Task: estimate the DD-PBE0 on HSE06 geometries result for O at an interstitial site complexed with Si-site Sc in 4H-carborundum (4H polytype, charge 0, spin 1/2, on the quasi-cubic site of Si, about Cs symmetry, nucleus: Sc with 1 O at 2.03 Å and 5 C at 2.08 to 2.77 Å, part of the defect, 2.42 Å from the atom with the most spin) (remark: not checked against measurements).
Answer: quadrupole coupling eQVzz/h of ⁴⁵Sc -40.3 MHz

Task: estimate the PBEsol on HSE06 geometries result for Hf-site Ta complexed with Hf-site Sc in m-hafnium(IV) oxide (charge -1, spin 1/2, about C1 symmetry, nucleus: Sc with 7 O at 2.06 to 2.34 Å, part of the defect, 3.25 Å from the atom with the most spin) (remark: not checked against measurements).
Answer: quadrupole coupling eQVzz/h of ⁴⁵Sc -8.33 MHz

Q: What does r2SCAN on HSE06 geometries give for Ga-site Sc complexed with Ga-site Fe in wurtzite gallium mononitride (charge +1, spin 2, about C1 symmetry, nucleus: Sc with 4 N at 2.04 to 2.13 Å, part of the defect, 3.2 Å from the atom with the most spin) (remark: not checked against measurements)?
A: The quadrupole coupling eQVzz/h of ⁴⁵Sc is -7.15 MHz.